Simulation summary

Calculations on orthorhombic Sr6RhIr (Amm2) with r2SCAN+rVV10 yield an electronic DOS at the Fermi energy of 0.61 per eV per atom.

With r²SCAN, we obtain for orthorhombic ErMn2 (Cmcm) an electronic DOS at the Fermi energy of 0.75 per eV per atom.